crystal & system & functional & quadrupole coupling eQVzz/h of ²⁷Al [MHz] & field-gradient asymmetry η & net spin on the atom (in its Voronoi cell) [electrons] & net s spin on the atom (in its PAW sphere) [electrons] & net p spin on the atom (in its PAW sphere) [electrons] & net d spin on the atom (in its PAW sphere) [electrons] \\
\hline
2H-aluminum nitride & Hf replacing Al paired with Si replacing Al, charge -1, spin 1/2, about Cs symmetry, nucleus: Al with 4 N at 1.88 to 1.90 Å, 5.5 Å from the atom with the most spin, mean of 2 alike & HSE06 & 2.37 & 0.25 & 0.003 & 0.001 & 0.001 & 0.001 \\